DFT results

short-circuited Ag(111)/Hf$_{0.5}$Zr$_{0.5}$O$_{2}$(001)/Ag(111) capacitor with a polar Pca2_1 film, 8 cation planes thick, ordered alloy, fcc Ag strained to fit the film, abrupt single-domain model, polarization counted from cubic fluorite, polarized from bottom to top, with one O moved from the film's outermost layer into the electrode at the bottom interface, one per 79 Å², neutral cell; RPBE on r2SCAN+rVV10 geometries (remark: the same calculation in r2SCAN+rVV10 missed its lab check); film-to-electrode O transfer energy ΔE: 3.81 eV
short-circuited Al(110)/ZrO$_{2}$(001)/Al(110) capacitor with a polar Pca2_1 film, 8 cation planes thick, fcc Al strained to fit the film, abrupt single-domain model, polarization counted from cubic fluorite, polarized from bottom to top, with one O moved from the film's outermost layer into the electrode at the bottom interface, one per 80 Å², neutral cell; r2SCAN+rVV10 (remark: this method missed its lab check; the electrode is strained by up to 6.5%; an electrode reconstructed); film-to-electrode O transfer energy ΔE: 0.90 eV